DFT results

* rhombohedral perovskite lanthanum aluminate, W at an interstitial site: hybrid DFT (HSE06) dNN(W–O) at q = +2 1.97 Å, dNN(W–O) at q = +1 2.04 Å, dNN(W–O) at q = 0 2.06 Å, dNN(W–O) at q = -1 2.13 Å
* amorphous Ga-Zn oxide (Ga:Zn = 5:1), Ga atom (bonded to 4 O at 1.80 to 1.88 Å) (the higher in coupling of 2 such), defect-free, quenched sample 4: DFT (r2SCAN) (remark: such values missed their lab check; a learned potential made the glass) ⁷¹Ga quadrupolar coupling constant C_Q 26.9 MHz, quadrupolar asymmetry parameter ηQ 0.66
* the reaction Rh(acac)(cod)* → Rh(acac)* + cod* on Rh(211) precovered with 1.1 acac per nm², 1.78 nm² cell, acac: acetylacetonate, cod: 1,5-cyclooctadiene: RPBE//rev-vdW-DF2 (remark: the barrier may be far too high, as the path may not begin at the reactant's lowest pose; close to its periodic image, so may depend on the cell's size; the clean surface was searched harder than the layer; DFT didn't follow the whole path) change in apparent activation energy relative to the clean surface, both measured from the gas phase 1.10 eV
* N2H4 adsorbed on Cl-precovered Ir(111) with 7.8 Cl atoms per nm², supercell area of 1.03 nm²: rev-vdW-DF2 (remark: the layer rearranges into a higher form than its reference, and a lower one may exist; the search may have missed a lower arrangement of the layer) net charge of the adsorbed species by Bader analysis 0.40 e, adsorption-induced work function change -0.59 eV, highest unscaled harmonic adsorbate frequency ω_max 3271 cm⁻¹
* low-density non-crystalline InGaZnO4 (mass density 5.24 g/cm³), Zn atom (neighbours O at 1.94, 1.98 and 2.16 Å; H at 1.60 Å; nearest metal Zn at 2.86 Å; 1.6 Å from the defect) at an O vacancy with one H 2.8 Å away (charge -1; as H on metal; the missing O was bonded to 2 Ga and 2 Zn; the metals nearest to the vacant site are Ga at 1.5 Å, Ga at 1.6 Å, Zn at 2.5 Å, Zn at 2.8 Å and Ga at 3.6 Å): r2SCAN ΔSCF (remark: not checked against measurements; a learned potential made the glass; metals trap two of the electrons, and in HSE06 such forms are almost never as stable as charge +1; without the cell's charged background, about 0.2 eV higher per unit of positive charge) XPS chemical shift ΔEb of the Zn 2p level relative to its mean in the defect-free film -0.47 eV
* hydroxylated α-cristobalite SiO2(101) (single silanols, 4.9 OH/nm²), reaction O-WF5* + HCOOH → O-WF4(O2CH)* + HF (co-reactant's ligand exchange; following O-H* + WF6 → O-WF5* + HF; the grafted W is bonded to one O of the surface), cell area 1.63 nm²: r2SCAN+rVV10 (remark: so low a frequency is only rough) lower bound on the magnitude of the TS imaginary frequency 119 cm⁻¹
* HfZrO4 [Pc], Ga on Hf's site next to interstitial H, an ordered alloy, in its lowest form at each charge: DFT (r2SCAN) (remark: not checked against measurements) lowest principal value of the force dipole tensor at defect charge q = 0 (positive when it dilates the crystal) -4.8 eV, P2 (q = 0), elastic dipole tensor eigenvalue with P1 ≤ P2 ≤ P3 (positive for expansion) -0.1 eV, highest principal component of the elastic dipole tensor, P_max (charge state 0, positive for expansion of the host) 8.9 eV
* bare Cu(111), C atom (bonded to 3 H and Cl) of intact adsorbed CH3Cl, coverage 1.14 per nm²: PBEsol ΔSCF on r2SCAN+rVV10 geometries C 1s binding energy (referenced to the Fermi level, calibrated to one measured line) 285.66 eV
* hexagonal germanium dioxide, Y-for-Ge substitution, charge +2, spin 3/2, about C1 symmetry, nucleus: Y with 7 O at 1.98 to 2.81 Å, part of the defect, 3.3 Å from the atom with the most spin: hybrid DFT (HSE06) (remark: a lower, rearranged state exists; a state with opposed spins is lower; the ground state is unsure; the isotropic part lacks core polarization) ⁸⁹Y Fermi contact coupling a_iso 3.74 MHz, anisotropic ⁸⁹Y hyperfine parameter b (A∥ = a + 2b) -0.21 MHz
* boron-doped amorphous silica (4 B per 15 Si, Si30B8O72 supercell), one NH3 molecule, at one cell's bottleneck, in a ring of 7 Si, 1 B and 8 O atoms, centred 2.19 Å from the nearest atom of the undisturbed glass, closest contact H to O 2.04 Å, at the transition state: r2SCAN+rVV10 (remark: the glass is a bond-switching model; a lower path may be missing) rigid-host harmonic ω_max of the guest 3690 cm⁻¹, 2nd largest harmonic wavenumber of the guest species with the host immobilized 3580 cm⁻¹, 3rd largest harmonic wavenumber of the guest species with the host immobilized 3490 cm⁻¹, 4th highest harmonic vibrational wavenumber of the guest in the rigid glass 1640 cm⁻¹, 5th highest harmonic vibrational wavenumber of the guest in the rigid glass 1620 cm⁻¹, 6th highest harmonic vibrational wavenumber of the guest in the rigid glass 1220 cm⁻¹
* InAl7N8 [#8], Pt-for-In substitution, atomically ordered alloy: DFT (r2SCAN) (remark: this charge state isn't settled) net atomic charge of Pt from Bader analysis, defect charge state +1 0.81 e
* Hf(cyclo[CCHCHCHCH])(NH)Cl adsorbed on Hf/N-terminated HfN(100): rev-vdW-DF2 (remark: this method missed its lab check) formation energy relative to Hf(s), CH4(g), HCl(g), NH3(g) and H2(g) 0.26 eV